Calculated properties

formula, space group, method, result
Zr₃Rh₂AuAl₃, "P-62m, #189", DFT (r2SCAN), elastic constant (C11) 251 GPa; elastic constant (C12) 101 GPa; elastic constant (C13) 123 GPa; elastic constant (C33) 197 GPa; elastic constant (C44) 86.4 GPa
ZrTaMo₂, "Imm2, #44", DFT (r2SCAN), mean Bader charge (Zr) 1.14 e; mean Bader charge (Ta) 0.23 e; mean Bader charge (Mo) -0.68 e